1. C3N3Nb2W4 in #156, Ta substituting for Nb (next to 6 C), 25% Ta doping: DFT (r2SCAN) D(E) averaged from about 0.4 eV below to about 0.4 eV above EF 0.243 states/eV per atom
2. Hf-Fe-Ga compound Hf4FeGa in #124, Al substituting for Ga, substitution level 1/4: HSE03 D(E) averaged from about 0.4 eV below to about 0.4 eV above EF 0.734 states/eV per atom
3. Ti-V-Cr-Mn compound Ti6VCrMn8 in #139: DFT-PBEsol (remark: doubtful: the average over energy may be far from the value at the Fermi level itself, and can even change the other way) D(E) averaged from about 0.4 eV below to about 0.4 eV above EF 0.909 states/eV per atom
4. Hf-Ta-Nb compound HfTaNb in #8: DFT-PBEsol D(E) averaged from about 0.4 eV below to about 0.4 eV above EF 1.264 states/eV per atom
5. palladium tin fluoride PdSnF6 in #148: DFT (LDA) D(E) averaged from about 0.4 eV below to about 0.4 eV above EF 0.607 states/eV per atom
6. B2Fe4MnP in #69: hybrid DFT (HSE06) D(E) averaged from about 0.4 eV below to about 0.4 eV above EF 0.290 states/eV per atom, spin polarization near the Fermi level -27.96 %, largest single-site spin moment (m_max) 3.041 Bohr magnetons
7. AsC2SnTa4 in #187, neutral Sn-on-As antisite, periodic cell with 32 atoms: DFT (r2SCAN) D(E) averaged from about 0.4 eV below to about 0.4 eV above EF 0.375 states/eV per atom
8. CCrN4Ti4 in #12, neutral C-on-N antisite (next to 2 Cr and 4 Ti), periodic cell with 30 atoms: WC (remark: not the ground state) D(E) averaged from about 0.4 eV below to about 0.4 eV above EF 0.412 states/eV per atom, spin polarization near the Fermi level 3.43 %, net spin magnetisation per cell 4.559 Bohr magnetons, largest single-site spin moment (m_max) 2.040 Bohr magnetons
9. tungsten molybdenum chromium nitride WMo2CrN4 in #156: hybrid DFT (HSE06) D(E) averaged from about 0.4 eV below to about 0.4 eV above EF 0.314 states/eV per atom
10. yttrium manganese germanide YMnGe in #62, Mo substituting for Mn, substitution level 1/8: DFT (LDA) D(E) averaged from about 0.4 eV below to about 0.4 eV above EF 0.858 states/eV per atom, spin polarization near the Fermi level -6.67 %, net spin magnetisation per cell 2.148 Bohr magnetons, largest single-site spin moment (m_max) 2.769 Bohr magnetons
11. vanadium telluride V3Te in #223, I substituting for Te, substitution level 1/8: DFT-PBEsol D(E) averaged from about 0.4 eV below to about 0.4 eV above EF 0.660 states/eV per atom
12. sodium barium niobium oxide NaBa3Nb2O9 in #164: AM05 D(E) averaged from about 0.4 eV below to about 0.4 eV above EF 0.686 states/eV per atom
13. scandium bismuth telluride Sc4BiTe3 in #65: DFT (r2SCAN) D(E) averaged from about 0.4 eV below to about 0.4 eV above EF 0.695 states/eV per atom
14. MoCoGe4 in Pmc21: r²SCAN+rVV10 D(E) averaged from about 0.4 eV below to about 0.4 eV above EF 0.375 states/eV per atom
15. strontium palladium bismuth antimonide Sr3Pd4Bi2Sb2 in #164, Sn substituting for Sb, 16.7% Sn doping: MS1 D(E) averaged from about 0.4 eV below to about 0.4 eV above EF 0.395 states/eV per atom
16. Au4La2LiMgZn4 in #12: DFT-PBEsol D(E) averaged from about 0.4 eV below to about 0.4 eV above EF 0.527 states/eV per atom, arithmetic mean of the Voigt and Reuss shear moduli 18.57 GPa, Hill-averaged Young's modulus 50.99 GPa, frequency of the highest optical mode at Γ in the computed cell 335.2 cm-1, mixing enthalpy with respect to P-3m1 MgLaAu2Zn2 and P-3m1 LiLaAu2Zn2 0.553 meV per atom, Poisson's ratio (Hill) 0.373